We ran HSE06 on the Hf-vacancy pair (Hf_Y–V_O) in cubic Y2O3 (charge 0, spin 1/2, on the Y site with 6 O at a mean 2.28 Å, about C1 symmetry, nucleus: Y with 5 O at 2.24 to 2.35 Å, with the most spin) (remark: hardly checked against measurements for such a metal; the orbital term is left out, and may be large; the isotropic part lacks core polarization) and found that its smallest-magnitude principal value of the ⁸⁹Y hyperfine tensor is -19.8 MHz, its intermediate-magnitude principal value of the ⁸⁹Y hyperfine tensor is -23.1 MHz and its largest-magnitude principal value of the ⁸⁹Y hyperfine tensor is -34.0 MHz.